lanthanum manganese titanium germanide (LaMnTiGe2) in I-4m2, (100) face, d_slab = 8.1 Å / GGA-PBEsol (remark: doubtful) / surface energy γ: 1.7 J m⁻²
(100)-oriented Pb3SSeTe surface in C2/m, d_slab = 13.0 Å / GGA-PBEsol / surface energy γ: 0.3 J m⁻²
CaLaCuTe3 in P21/m, (010) surface, 6.4 Å film / GGA-PBEsol / surface energy γ: 0.7 J m⁻²
(11-20)-oriented intermetallic AgCu4Al3 surface in P3m1, d_slab = 4.1 Å / HSE06 (remark: doubtful: it includes the strain energy of another functional's geometry) / surface energy γ: 1.2 J m⁻²
(010)-oriented intermetallic Pd2Bi surface in Cmc21, d_slab = 18.2 Å / MS-B86bl (remark: doubtful: it includes the strain energy of another functional's geometry) / surface energy γ: 0.8 J m⁻²
(11-20)-oriented intermetallic MoCoNi surface in P3m1, d_slab = 6.5 Å / TM (remark: doubtful: it includes the strain energy of another functional's geometry) / surface energy γ: 2.7 J m⁻²
(010)-oriented intermetallic ScHfAg surface in Pnma, d_slab = 9.5 Å / WC (remark: doubtful: it includes the strain energy of another functional's geometry) / surface energy γ: 1.7 J m⁻²
nickel bismuth telluride (Ni3Bi2Te2) in C2/m, (110) face, d_slab = 11.3 Å / LDA (remark: doubtful: it includes the strain energy of another functional's geometry) / surface energy γ: 0.8 J m⁻²
HgGa2Se2 in C2/m, (010) surface, 7.5 Å film / r²SCAN (remark: doubtful: it includes the strain energy of another functional's geometry) / surface energy γ: 0.5 J m⁻²
(100)-oriented intermetallic Pd2Ni surface in I4/mmm, d_slab = 4.1 Å / SevenNet-0 (machine-learned potential) / surface energy γ: 1.6 J m⁻²
Sc2SnO2 in I4/mmm, (100) surface, 3.6 Å film / LDA / surface energy γ: 1.1 J m⁻²
manganese gallium silicide (Mn2Ga2Si) in P-3m1, (0001) face, d_slab = 14.9 Å / HSE06 (remark: doubtful: it includes the strain energy of another functional's geometry) / surface energy γ: 1.0 J m⁻²
(10-10)-oriented intermetallic K2NaBi surface in P63/mmc, d_slab = 9.8 Å / r²SCAN / surface energy γ: 0.5 J m⁻²
(100)-oriented ordered InP0.6As0.4 surface in C2, d_slab = 9.4 Å / optB88-vdW (remark: doubtful: it includes the strain energy of another functional's geometry) / surface energy γ: 0.8 J m⁻²
(110)-oriented CsCl-type AlY surface, d_slab = 7.6 Å / LDA (remark: doubtful: it includes the strain energy of another functional's geometry) / surface energy γ: 1.4 J m⁻²
zirconium nickel silicide (ZrNiSi) in Imm2, (100) face, d_slab = 9.8 Å / r²SCAN / surface energy γ: 2.3 J m⁻²